Calculations on Sr₂Sc₂O₅ (space group P4/mmm) with r²SCAN yield a V/N of 15 Å^3/atom.

With HSE06+D3, we obtain for P (space group R-3m) an a-axis length of 8.402 angstrom, a lattice parameter c of 11.17 angstrom, a D_calc of 1.807 g/cc, a mean NN distance of 2.177 angstrom, a shortest P–neighbor distance in the first coordination shell of 2.177 angstrom and a first-shell P bond distance (max.) of 2.178 angstrom. Experiment gives P (yellow, I-43m) a density of 1.83 g/cm³ (288 to 293 K).

With r2SCAN+D3(BJ), we obtain for C₁₂H₁₈Cd₂Cl₄N₆Te₂ (space group P-1) a V/N of 13 Å^3/atom.

With HSE, we obtain for Sc₆S₂OSe₆ (space group Imm2) ((001)-plane biaxial strain: -1.2%) a first-shell Sc bond distance (max.) of 2.597 angstrom and a lattice strain perpendicular to the (001) planes of 1.570 %.

Calculations on C₆H₄ClN₃ (space group P-1) with EV93 yield a calculated smallest direct gap of 2.842 eV.

With HSE06+D3, we obtain for CO₂-III (space group Cmce) a calculated band gap of 8.3 eV.

With SevenNet-l3i5 (machine-learned potential), we obtain for MgSnZn₄O₆ (space group P3) a lowest q = 0 optical phonon frequency ν_opt (minus sign if imaginary) of 83.41 cm^-1.

With GGA-PBEsol, we obtain for LiAg₂VS₃Se (space group Cm) a B_0 of 21 GPa.

With DFT-LDA, we obtain for Al₂Co₅Ni (space group I4/mmm) a DOS near E_F (about ±0.2 eV) of 1.534 states/eV per atom, a spin polarization around the Fermi energy of -50.99 %, a largest atomic spin magnetic moment of 1.155 Bohr magnetons, a magnetocrystalline anisotropy energy (MAE, easy axis positive) of -0.049 meV per atom, a MAE per unit volume (positive for easy-axis anisotropy) of -0.749 MJ/m³ and an orbital moment of the most magnetic element of 0.070 Bohr magnetons.

Calculations on C₆H₂B₂Cl₂Se₄ (space group P-1) ((001)-plane biaxial strain: -2%) with r2SCAN+D3(BJ) yield an effective mass of electrons of 1.12 m_e.

Calculations on Sc₃Ni₂Cu (space group P-3m1) with HISS yield a calculated band gap of 0.0 eV.

With MS2, we obtain for Sb (space group Fm-3m) a DOS near E_F (about ±0.2 eV) of 0.672 states/eV per atom and a mean Fermi speed of 14.58 10⁵ m/s.

With GGA-PBEsol, we obtain for Sr₄Rh₃P (space group Pmm2) a lowest q = 0 optical phonon frequency ν_opt (minus sign if imaginary) of 35.50 cm^-1.

With HISS, we obtain for BaRhIrSn₂ (space group P4/nmm) a calculated band gap of 0.0 eV.

With PET-OMat-S (machine-learned potential), we obtain for CoCuAl₆ (space group P-6m2) a C11 of 132.4 GPa, a C12 of 142.0 GPa, a C13 of 53.44 GPa, a C33 of 184.2 GPa and a C44 of 25.51 GPa.

With LDA (VWN), we obtain for Ta₂WGe₂ (space group P4/mbm) ((001)-plane biaxial strain: +1.5%) a DOS near E_F (about ±0.2 eV) of 0.591 states/eV per atom.

Calculations on Lu2Pt (space group Pnma) with SG4 (remark: doubtful: it includes the strain energy of another functional's geometry) yield a ΔE_f of -0.9 eV atom⁻¹.

With HSE, we obtain for Sn₃Pb₃Se₅Te (space group P3m1) a calculated band gap of 0.2 eV.

With HSE06+BSE, we obtain for LiYBr₄ (space group P2/m) (+2% [010] uniaxial strain) a binding energy E_bind of the lowest momentum-direct exciton of 0.798 eV and a refractive index at 589 nm including excitonic effects of 2.022.

Calculations on SrHfS3 (space group R-3) with HSE yield a ΔE_f of -2.0 eV atom⁻¹.

With r²SCAN, we obtain for Cr₇Pb (space group I4/mmm) (in the Cr₇Ga lattice) (remark: doubtful) a B_0 of 133 GPa.

With EAM (force field), we obtain for Co₈Pt₃ (space group C2/m) (remark: without LO-TO splitting) a highest-frequency Γ mode without LO–TO splitting of 269 cm^-1.

With AM05, we obtain for NiNbGe₂ (space group P4/nmm) (ferromagnetic configuration) a DOS near E_F (about ±0.4 eV) of 0.607 states/eV per atom, a spin polarization around the Fermi energy of -5.17 % and a largest atomic spin magnetic moment of 0.196 Bohr magnetons.

With PET-OMAD-S (machine-learned potential), we obtain for AlTa₄W₅ (space group P4/mmm) a G_H of 71.79 GPa, a Young's modulus (Voigt–Reuss–Hill average) of 195.0 GPa, a C11 of 305.8 GPa, a C12 of 199.0 GPa, a C13 of 175.2 GPa and a C33 of 355.4 GPa.